First-principles data

Q: What does r2SCAN meta-GGA give for the 13 O atoms (those within 4 Å of the defect) at an O vacancy (charge +2; the missing O was bonded to 2 In and 1 Ga; nearest metals Ga at 2.2 Å, In at 2.5 Å, Ga at 2.5 Å, In at 2.9 Å and In at 3.5 Å) in amorphous indium gallium oxide with an atomic In:Ga ratio of 1:2 (remark: not checked against measurements; a learned potential made the glass; without the cell's charged background, about 0.2 eV higher per unit of positive charge)?
A: The mean O 1s binding energy shift in the initial-state approximation, relative to the same atoms without the defect is 0.13 eV.